{"compound": "Sr2MnS2F2", "space_group": "P-4m2, No. 115", "system": "Cr_Mn center, on 1 of 4 sublattice sites", "method": "r2SCAN", "net spin moment of the cell [μB]": 1, "largest spin moment on one atom [μB]": 4.253}
{"compound": "Ga2MnWO8", "space_group": "Cmmm, No. 65", "system": "O_i (q = 0) center, 24-atom simulation cell", "method": "PBEsol", "net spin moment of the cell [μB]": 6, "largest spin moment on one atom [μB]": 2.454}
{"compound": "LaYSiO5", "space_group": "Pc, No. 7", "system": "Sb_Si center (site 1 of 2), on 1 of 4 sublattice sites", "method": "optB86b-vdW", "net spin moment of the cell [μB]": 1, "largest spin moment on one atom [μB]": 0.193}
{"compound": "CdZnSnSe4", "space_group": "I-4, No. 82", "system": "Nb_Sn center, on 1 of 5 sublattice sites", "method": "PBEsol+SOC", "remark": "doubtful: the moment doesn't fit the electron count, so bands are partly filled on this k-mesh", "net spin moment of the cell [μB]": 0.745, "largest spin moment on one atom [μB]": 0.471, "largest orbital moment on one atom, in size [μB]": 0.004}